a-InGaZnO (In:Ga:Zn = 1:3:2), O atom (bonded to 3 Ga; 3.20 Å from the defect) at interstitial H (charge +1; as a hydroxyl; nearest metals Ga at 2.5 Å, Ga at 2.5 Å, Ga at 3.3 Å, Zn at 3.4 Å and Ga at 3.5 Å) | LAK on r2SCAN geometries (remark: such values missed their lab check; a learned potential made the glass) | C_Q(¹⁷O): 5.50 MHz
amorphous indium-zinc oxide (1:2 In:Zn), O atom (bonded to 1 In and 3 Zn; 3.06 Å from the defect) at an O vacancy holding one H (charge +1; as H on metal; the missing O was bonded to 3 In and 2 Zn; nearest metals Zn at 1.9 Å, In at 2.1 Å, In at 2.5 Å, In at 2.7 Å and Zn at 2.7 Å) | r²SCAN (remark: such values missed their lab check; a learned potential made the glass) | C_Q(¹⁷O): 2.46 MHz | ηQ: 0.62
a-InGaZnO (In:Ga:Zn = 1:2:1), O atom (of a hydroxyl; neighbours Zn at 1.95 Å (which has 4 O), Zn at 1.95 Å (4 O), In at 2.64 Å (4 O); H at 0.979 Å; 0.98 Å from the defect) at interstitial H (charge -1; as a hydroxyl; nearest metals Zn at 2.3 Å, Zn at 2.4 Å, Ga at 2.6 Å, Zn at 2.8 Å and Ga at 3.1 Å) | r²SCAN (remark: such values missed their lab check; a learned potential made the glass; metals trap two of the electrons, and in HSE06 such forms are almost never as stable as charge +1; the sign means little, as η is near 1) | C_Q(¹⁷O): 5.94 MHz | ηQ: 0.80
amorphous indium-gallium oxide (1:1 In:Ga), O atom (bonded to 3 Ga at 1.88 to 1.94 Å), defect-free, melt-quenched sample 5 | HSE06 on r2SCAN geometries (remark: such values missed their lab check; a learned potential made the glass) | C_Q(¹⁷O): 4.83 MHz